Simulation summary

formula & space group & case & method & result \\
\hline
ScIn(AsO4)2 & I-4m2, No. 119 & at 300 kelvin & DFT-r2SCAN & wavenumber below which vibrational modes carry 50% of the heat current 78 1/cm; wavenumber below which vibrational modes carry 90% of the heat current 205 1/cm \\
SrCaZnP2 & Cmc21, No. 36 & - & DFT-r2SCAN & powder d_eff 3.88 pm/V; max. d_SHG (all polarizations parallel) 6.30 pm/V; Miller coefficient 0.010 pm/V \\